First-principles data

crystal & space group & functional & remark & alloy formation enthalpy from the Pm-3m parent compounds Mn3SnN and Ni3SnN [meV per atom] \\
\hline
tetragonal MnNi2SnN & P4/mmm, #123 & r2SCAN+rVV10 & doubtful: the cell and its end members may not have kept one structure & -63.21 \\